At the HSE06@PBE level, cubic lithium iodide (Fm-3m, No. 225) shows a computed band-gap energy of 5.29 eV. Measurements on it find a band gap of 6.1 eV (NaCl structure).

At the r²SCAN+rVV10 level, orthorhombic CdMgO4Zn2(010) surface (Amm2, No. 38) (11.8 Å thick film) shows a computed band-gap energy of 0.00 eV.

According to rVV10, a neutral Mo self-interstitial in trigonal MoS2Se2Ti (P3m1, No. 156) (24-atom supercell, referenced to the pure elements) has a defect formation enthalpy ΔH_f of 0.33 eV.

At the r²SCAN+D3(BJ) level, neutral antisite Sb on the As sublattice (site 5 of 7) in monoclinic As7Sb (Pm, No. 6) (64 atoms per supercell) (remark: doubtful) shows a N(E) within ~0.4 eV of E_F of 0.113 states/eV per atom.

According to PBE+D3(BJ), an isolated sheet of monoclinic lithium tetrachlorogallate (C2/m, No. 12) (1L) has an ionization energy of 7.75 eV.

According to PBEsol, rhombohedral ReRu(10-10) surface (R-3m, No. 166) (5.5 Å thick film) has a mean NN distance of 2.587 Å, an extent of the slab's atomic coordinates along the surface normal of 4.439 Å and a shortest interatomic distance of 2.574 Å.

At the LDA level, As at the Te position in hexagonal GaSeTeTl (P-6m2, No. 187) (site fraction 1/8) shows a computed HOMO-LUMO gap of 0.000 eV.

At the PBE+D3(BJ) level, a neutral missing S atom (site 1 of 2) in trigonal tungsten sulfoselenide (P-3m1, No. 164) (36-atom supercell, referenced to the pure elements) shows a defect formation enthalpy ΔH_f of 3.68 eV.

According to BLYP+D3, a neutral O vacancy in alpha-Ga2O3 (R-3c) (40-atom cell, Ga-rich) (remark: doubtful: it includes the strain energy of another functional's geometry) has a defect formation enthalpy ΔH_f of 1.36 eV.

According to HSE06@PBE, neutral antisite Se on the S sublattice (site 1 of 3) in trigonal Mo4S3Se3Te2 (P3m1, No. 156) (36 atoms per supercell) has a computed widest band gap in the vicinity of the Fermi level of 0.642 eV and a computed HOMO-LUMO gap of 0.642 eV.

According to r2SCAN, orthorhombic BaTe6Zr (Amm2, No. 38) has a N(E) within ~0.2 eV of E_F of 0.352 states/eV per atom.

At the PBE level, ε-tantalum nitride(10-10) surface (P-62m, No. 189) (7.5 Å thick film) shows a N(E) within ~0.2 eV of E_F of 0.375 states/eV per atom.

According to revPBE, rhombohedral Al2NP (R3m, No. 160) (remark: doubtful: it includes the strain energy of another functional's geometry) has a ΔH_f of -0.60 eV/atom.

According to r2SCAN, monoclinic AsO8PSb2 (Pm, No. 6) (remark: doubtful: it includes the strain energy of another functional's geometry) has a ΔH_f of -1.74 eV/atom.

According to PET-MAD-S 1.6 (machine-learned potential), wurtzite cadmium sulfide(11-20) surface (6.2 Å thick film) has a γ_surf of 0.46 J/m².

At the PBE+D3 level, beta-silicon carbide(110) surface (hydrogen-terminated film, 15.5 Å thick) shows an ionization energy of 5.06 eV.

At the MACE-MPA-0 (machine-learned potential) level, cubic AgNaO(110) surface (F-43m, No. 216) (3.9 Å thick film) shows a γ_surf of 0.32 J/m².

According to HSE06@PBE, a neutral Ca vacancy in Ca2NF (R-3m) (28-atom cell) has a computed widest band gap in the vicinity of the Fermi level of 1.839 eV, a computed HOMO-LUMO gap of 1.018 eV, a total magnetization of the cell of 2 μ_B and a highest spin magnetic moment among all atomic sites of 0.175 μ_B.

According to PET-MAD-S 1.6 (machine-learned potential), an isolated sheet of GeS2SnTe2 has a ΔH_f of -0.14 eV/atom.

At the PBEsol level, B20 chromium monosilicide(001) surface (9.1 Å thick film) (remark: doubtful) shows a workfunction of 4.43 eV. Experiment gives CrSi (P213) a work function of 3.47 eV (298 K).

According to LDA, orthorhombic AuBiCoIn (Pmn21, No. 31) has a N(E) within ~0.2 eV of E_F of 0.606 states/eV per atom.

According to MACE-MPA-0 (machine-learned potential), rhombohedral Pd4SeTe7 (R3, No. 146) has a ΔH_f of -0.33 eV/atom.

According to LDA, orthorhombic titanium dioxide(010) surface (Pnma, No. 62) (3.8 Å thick film) (remark: doubtful: it includes the strain energy of another functional's geometry) has a γ_surf of 0.48 J/m². In experiments on TiO2 (rutile, P42/mnm), the mean surface energy is 2.2 J/m² (surface enthalpy).

At the PET-OMat-S (machine-learned potential) level, orthorhombic As2FeMo (Pmn21, No. 31) shows a ΔH_f of -0.15 eV/atom.

According to SevenNet-0 (machine-learned potential), a neutral missing In atom in monoclinic AlCu3In2O6 (C2/m, No. 12) (36-atom supercell, referenced to the pure elements) has a defect formation enthalpy ΔH_f of 4.38 eV.

At the PBE level, In substituting for Si (site 2 of 2) in HfZrSi2O8 (I-4m2) (1 in 6) (remark: doubtful: the moment doesn't fit the electron count, so bands are partly filled on this k-mesh) shows a computed widest band gap in the vicinity of the Fermi level of 4.418 eV and a computed HOMO-LUMO gap of 0.000 eV.

At the MS2 level, rhombohedral AlBiFe2O6 (R3, No. 146) shows a highest spin magnetic moment among all atomic sites of 3.942 μ_B.

At the EAM (force field) level, rhombohedral Ag2Al5 (R-3m, No. 166) shows a cell volume per atom of 16.7 Å³ per atom.

According to PBEsol, trigonal Ge2Si3Sn(11-20) surface (P3m1, No. 156) (hydrogen-terminated film, 6.0 Å thick) has an ionization energy of 4.72 eV.

According to r²SCAN+rVV10, L12 NiPt3 has a N(E) within ~0.4 eV of E_F of 1.208 states/eV per atom, a spin polarisation in the vicinity of the Fermi level of -42.68 % and a highest spin magnetic moment among all atomic sites of 1.036 μ_B.

At the PBEsol level, orthorhombic PdSSe(100) surface (Pca21, No. 29) (11.4 Å thick film) shows a mean NN distance of 2.267 Å, an extent of the slab's atomic coordinates along the surface normal of 9.645 Å and a shortest interatomic distance of 2.209 Å.

According to SCAN, trigonal AlGaInSb3(11-20) surface (P3m1, No. 156) (8.9 Å thick film) has an electron affinity (EA) of 3.99 eV.